## TiNiSi (space group P4/nmm)
MACE-MPA-0 (machine-learned potential) results
elastic stiffness constant C44: 70.96 GPa
isotropic Poisson ratio (VRH): 0.302
polycrystalline longitudinal elastic wave velocity vl: 6.829 km s⁻¹
speed of sound (shear waves, polycrystal): 3.638 km s⁻¹
θD from the mean sound velocity: 509.2 K

## BaVF6 (space group R-3m)
SevenNet-0 (machine-learned potential) results
elastic stiffness constant C44: 9.61 GPa
isotropic Poisson ratio (VRH): 0.398
polycrystalline longitudinal elastic wave velocity vl: 3.928 km s⁻¹
speed of sound (shear waves, polycrystal): 1.620 km s⁻¹
θD from the mean sound velocity: 221.9 K

## potassium hexafluororuthenate(V) (space group R-3)
SevenNet-l3i5 (machine-learned potential) results
elastic stiffness constant C44: 8.91 GPa
isotropic Poisson ratio (VRH): 0.159
polycrystalline longitudinal elastic wave velocity vl: 2.148 km s⁻¹
speed of sound (shear waves, polycrystal): 1.368 km s⁻¹
θD from the mean sound velocity: 166.1 K

## Cd2SPo (space group I-42d)
PBEsol results
elastic stiffness constant C44: 20.29 GPa
isotropic Poisson ratio (VRH): 0.367
polycrystalline longitudinal elastic wave velocity vl: 3.190 km s⁻¹
speed of sound (shear waves, polycrystal): 1.462 km s⁻¹
θD from the mean sound velocity: 157.3 K

## Ba3CaFe2O9 (space group P-3m1)
PBEsol results
remark: not the ground state
elastic stiffness constant C44: 76.17 GPa
maximum phonon frequency at Γ (simulation cell): 745.6 cm-1
largest single-site spin moment (m_max): 2.163 μB
isotropic Poisson ratio (VRH): 0.249
polycrystalline longitudinal elastic wave velocity vl: 6.027 km s⁻¹
speed of sound (shear waves, polycrystal): 3.483 km s⁻¹

## Zr2TiCu (space group P42/mmc)
PET-MAD-S 1.6 (machine-learned potential) results
elastic stiffness constant C44: 37.53 GPa
isotropic Poisson ratio (VRH): 0.311
polycrystalline longitudinal elastic wave velocity vl: 5.008 km s⁻¹
speed of sound (shear waves, polycrystal): 2.622 km s⁻¹
θD from the mean sound velocity: 330.0 K

## IrAu3 (space group I4/mmm)
PET-MAD-S 1.6 (machine-learned potential) results
elastic stiffness constant C44: 58.27 GPa
isotropic Poisson ratio (VRH): 0.400
polycrystalline longitudinal elastic wave velocity vl: 3.430 km s⁻¹
speed of sound (shear waves, polycrystal): 1.402 km s⁻¹
θD from the mean sound velocity: 185.4 K

## Rb2Ga2SiGe (space group P-6m2)
PBEsol results
elastic stiffness constant C44: 12.88 GPa
isotropic Poisson ratio (VRH): 0.208
polycrystalline longitudinal elastic wave velocity vl: 4.058 km s⁻¹
speed of sound (shear waves, polycrystal): 2.463 km s⁻¹
θD from the mean sound velocity: 264.1 K

## Be2Zn5S4Se3 (space group R3m)
PET-OMAD-S (machine-learned potential) results
elastic stiffness constant C44: 29.89 GPa
isotropic Poisson ratio (VRH): 0.296
polycrystalline longitudinal elastic wave velocity vl: 5.207 km s⁻¹
speed of sound (shear waves, polycrystal): 2.802 km s⁻¹
θD from the mean sound velocity: 348.7 K

## CdHg4Se5 (space group I-4)
Stillinger-Weber (force field) results
elastic stiffness constant C44: 25.10 GPa
isotropic Poisson ratio (VRH): 0.322
polycrystalline longitudinal elastic wave velocity vl: 3.211 km s⁻¹
speed of sound (shear waves, polycrystal): 1.644 km s⁻¹
θD from the mean sound velocity: 180.4 K

## MgIn2GeO6 (space group R-3)
SevenNet-l3i5 (machine-learned potential) results
elastic stiffness constant C44: 61.84 GPa
isotropic Poisson ratio (VRH): 0.254
polycrystalline longitudinal elastic wave velocity vl: 6.073 km s⁻¹
speed of sound (shear waves, polycrystal): 3.487 km s⁻¹
θD from the mean sound velocity: 511.4 K

## YPdRhGe2 (space group I-4m2)
PET-OMat-S (machine-learned potential) results
elastic stiffness constant C44: 50.78 GPa
isotropic Poisson ratio (VRH): 0.339
polycrystalline longitudinal elastic wave velocity vl: 4.663 km s⁻¹
speed of sound (shear waves, polycrystal): 2.303 km s⁻¹
θD from the mean sound velocity: 293.4 K

## Cd2Mg2SSe3 (space group P3m1)
PET-OMAD-S (machine-learned potential) results
elastic stiffness constant C44: 12.02 GPa
isotropic Poisson ratio (VRH): 0.377
polycrystalline longitudinal elastic wave velocity vl: 4.005 km s⁻¹
speed of sound (shear waves, polycrystal): 1.781 km s⁻¹
θD from the mean sound velocity: 201.3 K

## IrCuMg4 (space group P4/mmm)
PET-OMAD-S (machine-learned potential) results
elastic stiffness constant C44: 23.84 GPa
isotropic Poisson ratio (VRH): 0.302
polycrystalline longitudinal elastic wave velocity vl: 4.540 km s⁻¹
speed of sound (shear waves, polycrystal): 2.419 km s⁻¹
θD from the mean sound velocity: 296.6 K

## Mg2Hg2Se3Te (space group R3m)
PBEsol results
elastic stiffness constant C44: 11.36 GPa
isotropic Poisson ratio (VRH): 0.366
polycrystalline longitudinal elastic wave velocity vl: 3.300 km s⁻¹
speed of sound (shear waves, polycrystal): 1.519 km s⁻¹
θD from the mean sound velocity: 165.7 K

## Mg4RhAg (space group P4/mmm)
MACE-MPA-0 (machine-learned potential) results
elastic stiffness constant C44: 51.86 GPa
isotropic Poisson ratio (VRH): 0.291
polycrystalline longitudinal elastic wave velocity vl: 4.655 km s⁻¹
speed of sound (shear waves, polycrystal): 2.527 km s⁻¹
θD from the mean sound velocity: 319.1 K